## VRbCl<sub>6</sub> (space group C2/m, #12)
PET-OMat-S (machine-learned potential) results
remark: doubtful: it relaxed to a cell whose proportions differ from the given one's by over 8%; without LO-TO splitting
highest optical phonon frequency at Γ: 341 1/cm

## Ta<sub>2</sub>Te<sub>3</sub> (space group P2<sub>1</sub>/m, #11)
rVV10 results
remark: without LO-TO splitting
highest optical phonon frequency at Γ: 210 1/cm

## AlAuS<sub>2</sub> (space group P2/c, #13)
GGA-PBEsol results
remark: without LO-TO splitting
highest optical phonon frequency at Γ: 442 1/cm

## Ag5Cu (space group P-3m1)
GGA-PBEsol results
remark: without LO-TO splitting
highest optical phonon frequency at Γ: 211 1/cm

## YLaSeS (space group R3m, #160)
PET-OMat-S (machine-learned potential) results
remark: without LO-TO splitting
highest optical phonon frequency at Γ: 280 1/cm

## NbSeTe (space group R3m)
rVV10 results
remark: without LO-TO splitting
highest optical phonon frequency at Γ: 262 1/cm

## NaFr2AsBr6 (space group Fm-3m)
PET-MAD-S 1.6+D3(BJ) (machine-learned potential) results
remark: without LO-TO splitting
highest optical phonon frequency at Γ: 191 1/cm

## HfSi<sub>2</sub>C<sub>3</sub> (space group Imm2, #44)
GGA-PBEsol results
remark: without LO-TO splitting
highest optical phonon frequency at Γ: 790 1/cm

## Al<sub>3</sub>Pd<sub>2</sub>IrY<sub>3</sub> (space group P-62m, #189)
PET-OMAD-S (machine-learned potential) results
remark: without LO-TO splitting
highest optical phonon frequency at Γ: 305 1/cm

## WTiSi2 (space group Pmn21)
MACE-MPA-0 (machine-learned potential) results
remark: doubtful: it relaxed to a cell whose proportions differ from the given one's by over 8%; without LO-TO splitting
highest optical phonon frequency at Γ: 403 1/cm

## CuCo<sub>5</sub> (space group P-6m2, #187)
GGA-PBEsol results
remark: without LO-TO splitting
highest optical phonon frequency at Γ: 300 1/cm

## Pt<sub>4</sub>IrSc<sub>5</sub> (space group P4/mmm, #123)
PET-OMat-S (machine-learned potential) results
remark: without LO-TO splitting
highest optical phonon frequency at Γ: 286 1/cm

## Ni<sub>5</sub>FeMn<sub>4</sub> (space group C2/m, #12)
r2SCAN meta-GGA results
remark: without LO-TO splitting
highest optical phonon frequency at Γ: 282 1/cm

## CuAuSeS<sub>3</sub> (space group P2<sub>1</sub>/m, #11)
GGA-PBEsol results
remark: without LO-TO splitting
highest optical phonon frequency at Γ: 430 1/cm

## Al<sub>2</sub>HfSc<sub>4</sub> (space group R-3m, #166)
GGA-PBEsol results
remark: without LO-TO splitting
highest optical phonon frequency at Γ: 312 1/cm

## Ga<sub>4</sub>NiPd<sub>2</sub>Ca (space group R-3m, #166)
PET-OMat-S (machine-learned potential) results
remark: without LO-TO splitting
highest optical phonon frequency at Γ: 194 1/cm